Computed values

Q: What does r²SCAN give for gadolinium stannate (Fd-3m, cubic)?
A: The net moment is 0.00 μB/atom.

Q: What does r2SCAN+U give for clinopyroxene FeCaGe2O6?
A: The net moment is 0.00 μB/atom.

Q: What does r²SCAN give for manganese carbodiimide (R-3m, rhombohedral)?
A: The net moment is 0.00 μB/atom.

Q: What does r2SCAN+rVV10 give for NpHg2RbBr8 (P-1, triclinic)?
A: The net moment is 0.33 μB/atom.